First-principles data

Q: What does r²SCAN give for diamond-structure Ge (Fd-3m) in which C replaces 0.781% of the atoms (N_C = 3.4×10²⁰ cm⁻³) (periodic array of neutral dopants, at the undoped r2SCAN lattice)?
A: The mean linear lattice strain if the cell were freed is -0.288 % and the linear lattice strain per dopant density is -8.42 Å³.

Task: estimate the scalar-relativistic r2SCAN result for a free pair of neutral tin and tungsten atoms (lowest electronic state found, spin-unrestricted).
Answer: expectation value of S² (1.5 Å apart) 2.43, expectation value of S² (1.6 Å apart) 6.06, expectation value of S² (1.8 Å apart) 6.10, expectation value of S² (2 Å apart) 6.19, expectation value of S² (2.2 Å apart) 6.43 and expectation value of S² (2.4 Å apart) 6.30

Task: estimate the PBEsol ΔSCF on r2SCAN geometries result for a Zr atom (bonded to 5 O at 2.04 to 2.15 Å and 2 Pt at 2.83 to 3.41 Å; 2.5 Å into the amorphous ZrO2 from the electrode's outer plane) in a stack of amorphous ZrO$_{2}$ film between (111)-oriented platinum electrodes (remark: atoms' shifts narrowly missed their lab check; one small model of the interface; the oxide's binding energies are probably too high).
Answer: difference of the Zr 3d binding energy from that of gaseous ZrF4 (the solid's counted from the Fermi level, and the gas's from the vacuum level) -10.13 eV

Q: What does HSE give for a Si dangling bond backed by two Si and one Ge near the SiO$_{2}$/Si$_{0.75}$Ge$_{0.25}$(110) interface, with the Si$_{0.75}$Ge$_{0.25}$ strained to Si (0.8 Å into the Si0.75Ge0.25 from interface 2, total charge 0, reaction: Si• + H2 → Si-H + H) (remark: one path at one site in one model; the released atom ends up bonded, not free; this method missed its lab check)?
A: The energy of the initial state relative to the neutral dangling bond alone and H2 in the gas is 0.23 eV, the energy of the transition state relative to the neutral dangling bond alone and H2 in the gas is 1.22 eV, the energy of the final state relative to the neutral dangling bond alone and H2 in the gas is 0.87 eV and the reaction energy from separated reactants to separated products is 1.22 eV.

Q: What does rev-vdW-DF2 give for Al(CH$_{3}$)$_{3}$F adsorbate on Al$_{3}$Ta(110), Al-terminated (remark: this method missed its lab check)?
A: The formation energy (against Al(s), CH4(g), HF(g) and H2(g)) is -0.81 eV.

Q: What does rev-vdW-DF2 on r2SCAN+rVV10 geometries give for the reaction Si-CH3 + H2O → Si-OH + CH4 of one molecule with one Si-CH3 bond in hydrogenated amorphous SiCN with 39 atomic percent hydrogen (simulated as Si$_{36}$N$_{22}$C$_{28}$H$_{54}$) (at one 1.86 Å bond picked for a low transition state, with the attacked Si bonded to 3 N and 1 C, and the leaving C to 3 H and 1 Si at angles of 109°, 112° and 113° to the bond) (remark: barely checked against measurements; the glass is a bond-switching model; probably about 0.2 eV too low, to judge by coupled cluster on molecules)?
A: The transition-state energy (relative to the free gas and the empty glass) is 1.46 eV and the activation barrier (from the molecule's lowest state beside the bond) is 1.79 eV.

Q: What does r2SCAN+rVV10 give for Mo(C6H6)2 adsorbed on amorphous SiO$_{2}$ with 4.1 OH/nm² (1.45 nm² cell) (remark: one patch of a glass that a learned potential made; the slab has a lower form)?
A: The change in the cell's dipole moment on adsorption (positive if its positive end points outward) is 0.28 e Å, the zero-point correction to the adsorption energy is 0.06 eV and the harmonic entropy of adsorption (250 °C, 1 bar) is -168 J/(mol K).

Task: estimate the PBE0-D3(BJ)/SMD//B3LYP-D4 result for the aqueous cleavage of the Si-N bond of SiCl(OH)2-NHSiH3 (a cluster model of nitride with leftover Cl) by F⁻ (3 further explicit waters, etchant at 1 mol/L, associative path) (remark: this method missed its lab check).
Answer: Gibbs energy of the reactant complex relative to the separated reactants (25 °C) 6.4 kJ/mol, Gibbs energy of the first transition state relative to the separated reactants (Si-F forms, 25 °C) 30.1 kJ/mol, Gibbs energy of the intermediate relative to the separated reactants (adduct, 25 °C) -7.5 kJ/mol, Gibbs energy of the second transition state relative to the separated reactants (Si-N breaks and 2 H transfers, 25 °C) 70.8 kJ/mol and Gibbs energy of the product complex relative to the separated reactants (25 °C) -22.3 kJ/mol

Task: estimate the PBEsol on HSE06 geometries result for the mean line of the regular O atoms inside the amorphous HfO2 in a stack of amorphous HfO$_{2}$/amorphous Al$_{2}$O$_{3}$ heterostructure (remark: one small model of the interface).
Answer: standard deviation over atoms of the initial-state O 1s shift 0.29 eV

Q: What does HSE06 ΔSCF on r2SCAN+rVV10 geometries give for a surface Si atom (bonded to 3 N, and to F of the adsorbate; 1.4 Å below the adsorbate-free surface's top heavy atom) beside reacted XeF2 (split into Xe (with no bond to the surface), F (with no bond to the surface) and F (on Si)) on β-Si$_{3}$N$_{4}$(0001) (6.0 NH$_{2}$/nm², 6.0 NH/nm²) (coverage 0.67 per nm²) (remark: its lab check passed, but had no case like this; other products may be lower)?
A: The core-level Si 2p3/2 binding energy (from the vacuum level of the adsorbate-free surface, calibrated to one measured line) is 105.63 eV and the core-level Si 2p3/2 binding-energy shift (relative to the substrate's own line) is 0.95 eV.

Task: estimate the ωB97M-V/SMD//B3LYP-D4 result for the aqueous cleavage of the Si-O bond of Si(OH)F2-OSiH3 (a cluster model of SiO2) by H2O2 (keeping its O-O bond) (3 further explicit waters, etchant at 1 mol/L, associative path) (remark: this method missed its lab check; the change with temperature is unreliable).
Answer: Gibbs energy barrier at 80 °C (largest rise from the reactants or any minimum reached first) 79.0 kJ/mol and log10 of the Eyring rate per bond in s⁻¹ (80 °C, 1 mol/L of etchant) 1.2

Q: What does PBE0-D3(BJ)//ωB97X-D3(BJ) give for the gas-phase ion-pair formation e⁻ + GaCl2(OH) → GaCl2⁺ + OH⁻ + e⁻ (remark: not checked against measurements)?
A: The thermochemical threshold energy at 0 K is 10.66 eV.

Q: What does LAK on r2SCAN geometries give for a Zn atom (bonded to 4 O; 2.56 Å from the defect) at interstitial H (charge +1; as a hydroxyl; nearest metals Zn at 2.6 Å, In at 2.7 Å, In at 2.7 Å, In at 2.9 Å and Zn at 2.9 Å) in amorphous multicomponent oxide with In, Ga and Zn cations in a mole ratio of 5:1:6 (remark: such values missed their lab check; a learned potential made the glass; the sign means little, as η is near 1)?
A: The quadrupole coupling C_Q of ⁶⁷Zn is -22.7 MHz.

Q: What does transition-state theory on rev-vdW-DF2//r2SCAN+rVV10 give for the reaction [C6H6N]* + Ru(dmbd)(CO)3 → [C6H6N]Ru(dmbd)(CO)2* + CO (Ru(dmbd)(CO)3 = tricarbonyl(2,3-dimethylbutadiene)ruthenium) at a full inhibitor layer of aniline (bound by aniline → C6H6N* + ½ H2; 4.5 per nm²) on bare TiN(100) surface (1.78 nm² cell, gas at 10 Pa) (remark: not checked against measurements; from a constrained structure, not a true saddle; its electronic state is in doubt; the final products' energy is unknown; with estimated vibrations)?
A: The log10 of the net rate per site in s⁻¹, ignoring competing reactions (150 °C) is -59.7, the log10 of the net rate per site in s⁻¹, ignoring competing reactions (250 °C) is -49.0 and the log10 of the net rate per site in s⁻¹, ignoring competing reactions (350 °C) is -41.6.

Task: estimate the r2SCAN+rVV10 result for a free-standing (0001) film of 3 cation layers cut from wurtzite (P63mc) ZnO (2×2 cell, with 2 × (OH⁻ added on the positive face and H⁺ added on the negative face) per 36 Å² cell) (remark: not checked against measurements).
Answer: polar displacement in the film's middle as a share of the bulk's (along the bulk's direction) 103 %, polar displacement of the cations relative to the anions in the film's middle (in-plane magnitude) 0.011 Å and polar displacement of the cations relative to the anions in the film's middle (toward the positive face) 0.643 Å

Task: estimate the r2SCAN + defect scattering theory result for a substitutional Ru impurity at the Ti site in Al$_{3}$Ti (titanium trialuminide) (space group #139) (D022 structure) (remark: not checked against measurements).
Answer: residual resistivity in the dilute limit (averaged over directions) 33.3 μΩ cm per at.%, residual resistivity in the dilute limit (along a) 30.6 μΩ cm per at.% and residual resistivity in the dilute limit (along c) 38.6 μΩ cm per at.%

Q: What does r2SCAN+rVV10 give for GeCl2 adsorbed on bare Cu(111) (coverage 1.14 per nm², intact) (remark: at best metastable, as a reacted form is lower in r2SCAN+rVV10)?
A: The shortest bond from adsorbate Ge to surface Cu is 2.40 Å, the shortest bond from adsorbate Cl to surface Cu is 2.37 Å and the largest change in Ge-Cl bond length on adsorption is 0.207 Å.

Q: What does PBE0-D3(BJ)/SMD//B3LYP-D4 give for the aqueous oxidation of the Si-Si bond of SiH(OH)-SiH2 in the ring SiH(OH)(SiH2)3 (a cluster model of amorphous silicon) by HO2⁻ (3 further explicit waters, etchant at 1 mol/L, multistep oxidation) (remark: this method missed its lab check; the change with temperature is unreliable)?
A: The log10 of the Eyring rate per bond in s⁻¹ (80 °C, 1 mol/L of etchant) is 8.2.

Q: What does r2SCAN-D4//ωB97X-D3(BJ) give for gaseous GeHBr (name: bromogermylene) (remark: not checked against measurements)?
A: The adiabatic ionization energy is 9.06 eV, the vertical electron affinity is 1.35 eV, the adiabatic electron affinity is 1.52 eV and the anion vertical detachment energy is 1.64 eV.

Q: What does optB88-vdW//rev-vdW-DF2 give for the dissociation of adsorbed SiCl$_{2}$F into adsorbed SiClF and Cl on Ni/Si-terminated NiSi(010) (b < a < c setting) (remark: the same calculation in rev-vdW-DF2 missed its lab check)?
A: The activation barrier from the adsorbed reactant is 0.12 eV.

Task: estimate the B2GP-PLYP-D3(BJ)//ωB97X-D3(BJ) result for gaseous RuCp2 (name: bis(cyclopentadienyl)ruthenium) (remark: not checked against measurements).
Answer: adiabatic ionization energy 7.29 eV

Q: What does a mean-field microkinetic model on r2SCAN+rVV10//rev-vdW-DF2 (worse than guessing on published processes) give for the NiSi$_{2}$ film grown by thermal ALD from successive NiCl$_{2}$, SiCl$_{4}$ and H$_{2}$ exposures, in that order, on Si-terminated NiSi$_{2}$(111) (doses: 10 Pa for 2 s then 100 Pa for 10 s then 100 Pa for 10 s, with 5 s purges) (remark: this model missed its lab check; growth from the precursor alone may be false; some by-products' volatility is assumed; saturation is unsure, as dense layers rebuild the surface; self-limited growth, off the film's composition)?
A: The net Ni growth per cycle (400 °C) is 3.6 atoms/nm² and the net Si growth per cycle (400 °C) is 0.029 atoms/nm².

Task: estimate the a collision-limit estimate on ωB97M(2)//PBE0-D3(BJ) result for the gas-phase reaction SeH(NEtMe) → SeH + NEtMe (remark: not checked against measurements).
Answer: log10 of an upper bound on the high-pressure rate constant in s⁻¹ (200 °C) -4.8, log10 of an upper bound on the high-pressure rate constant in s⁻¹ (300 °C) -0.8 and log10 of an upper bound on the high-pressure rate constant in s⁻¹ (400 °C) 2.0

Task: estimate the HSE06 on r2SCAN geometries result for a Zn atom (bonded to 5 O; 3.44 Å from the defect) at an O vacancy holding one H (charge -1; as H on metal; the missing O was bonded to 3 In and 1 Zn; nearest metals Zn at 1.8 Å, In at 1.8 Å, In at 2.2 Å, Zn at 2.9 Å and In at 3.2 Å) in amorphous In-Zn oxide (In:Zn = 2:1) (remark: such values missed their lab check; a learned potential made the glass; it may ionize in a larger cell; metals trap two of the electrons, and in HSE06 such forms are almost never as stable as charge +1).
Answer: quadrupole coupling C_Q of ⁶⁷Zn 14.7 MHz